Computed values

Ga4As3P (space group P-43m) / r2SCANh / energy of formation: -0.49 eV per atom